Simulation summary

crystal, case, method, remark, result
"substrate-free Hf0.5Zr0.5O2 film with a thickness of 6 cation layers, cut parallel to the (001) plane of the polar Pca21 crystal", "polarization parallel to c, Hf and Zr on alternate planes, 1×2 cell, 2 × (OH⁻ added at the polarization's positive face, H⁺ added at its negative face), 1 Ca substituting Hf and 1 O vacancy per 53 Å² cell, dopants in the outermost cation layer at the polarization's negative face", r²SCAN+rVV10, not checked against measurements; sensitive to the arrangement of H, Δ[E_vac(+P face) − E_vac(−P face)] on doping -0.82 eV
free-standing (-111) slab of monoclinic (P21/c) Hf0.5Zr0.5O2 with 6 cation layers, "Hf and Zr in alternate planes, with 2 H2O taken up on each face, doped with 1 Si for Hf per 44 Å² cell, dopants in the second cation layer at the face with the higher vacuum level before doping", r²SCAN on r²SCAN+rVV10 geometries, not checked against measurements; sensitive to the arrangement of H, vacuum-level step of the doped film minus that of the undoped film (each as the originally higher-level face minus the other) -0.67 eV
"substrate-free Hf0.5Zr0.5O2 film with a thickness of 6 cation layers, cut parallel to the (111) plane of the polar Pca21 crystal", "polar axis c, Hf and Zr in alternate planes, with 1 × (OH⁻ added on the positive face and H⁺ added on the negative face), doped with 2 N for O and 1 O vacancy per 45 Å² cell, dopants in the middle layers", r²SCAN on r²SCAN+rVV10 geometries, not checked against measurements; sensitive to the arrangement of H; its sign can depend on which middle layer the dopants took, Δ[E_vac(+P face) − E_vac(−P face)] on doping 0.10 eV
a free-standing (001) film of 6 cation layers cut from polar orthorhombic (Pca21) ZrO2, "polar axis c, 1×2 cell, with 2 × (OH⁻ added on the positive face and H⁺ added on the negative face), doped with 2 Nd for Zr and 1 O vacancy per 53 Å² cell, dopants in the middle layers", LDA on r²SCAN+rVV10 geometries, not checked against measurements; includes a rearrangement of a face; sensitive to the arrangement of H; its sign can depend on which middle layer the dopants took, Δ[E_vac(+P face) − E_vac(−P face)] on doping -1.37 eV
a free-standing (0001) film of 7 cation layers cut from wurtzite (P63mc) ZnO, "2×2 cell, with 2 × (OH⁻ added on the positive face and H⁺ added on the negative face), doped with 1 Ca for Zn per 36 Å² cell, dopants in the middle layers", r²SCAN+rVV10, not checked against measurements; sensitive to the arrangement of H; its sign can depend on which middle layer the dopants took, Δ[E_vac(+P face) − E_vac(−P face)] on doping -0.19 eV
"substrate-free HfO2 film with a thickness of 6 cation layers, cut parallel to the (001) plane of the polar Pca21 crystal", "c-axis polarization, 1×2 cell (52 Å²) containing 1 O vacancy and 2 Lu in place of Hf, the dopants in the outermost cation plane on the P− side, with 2 OH⁻ adsorbed on P+ and 2 H⁺ on P−", LDA on r²SCAN+rVV10 geometries, not checked against measurements; sensitive to the arrangement of H, Δ[E_vac(+P face) − E_vac(−P face)] on doping -0.93 eV
"substrate-free ZrO2 film with a thickness of 6 cation layers, cut parallel to the (111) plane of the polar Pca21 crystal", "Ps ∥ c, OH⁻-covered positive face and H⁺-covered negative face (1 each), 2 Al on Zr and 1 V_O per 46 Å² cell, dopants in the middle layers", r²SCAN+rVV10, not checked against measurements; sensitive to the arrangement of H; its sign can depend on which middle layer the dopants took, Δ[E_vac(+P face) − E_vac(−P face)] on doping 0.28 eV
free-standing (-111) slab of monoclinic (P21/c) Hf0.5Zr0.5O2 with 6 cation layers, "Hf and Zr in alternate planes, with 2 H2O taken up on each face, doped with 2 Y for Hf and 1 O vacancy per 44 Å² cell, dopants in the middle layers", r²SCAN on r²SCAN+rVV10 geometries, not checked against measurements; sensitive to the arrangement of H; its sign can depend on which middle layer the dopants took, vacuum-level step of the doped film minus that of the undoped film (each as the originally higher-level face minus the other) -0.22 eV
"substrate-free Hf0.5Zr0.5O2 film with a thickness of 6 cation layers, cut parallel to the (001) plane of the polar Pca21 crystal", "polar axis c, Hf and Zr in alternate planes, 1×2 cell, with 2 × (OH⁻ added on the positive face and H⁺ added on the negative face), doped with 1 Ce for Hf per 53 Å² cell, dopants in the outermost cation layer at the polarization's positive face", r²SCAN+rVV10, not checked against measurements; sensitive to the arrangement of H, Δ[E_vac(+P face) − E_vac(−P face)] on doping 0.05 eV
"substrate-free HfO2 film with a thickness of 6 cation layers, cut parallel to the (010) plane of the polar Pca21 crystal", "polar axis c, 2×1 cell, bare, doped with 1 La for Hf and 1 interstitial H per 53 Å² cell, dopants in the middle layers", PBEsol on r²SCAN+rVV10 geometries, not checked against measurements; its sign can depend on which middle layer the dopants took, vacuum-level step of the doped film minus that of the undoped film (each as the originally higher-level face minus the other) -0.66 eV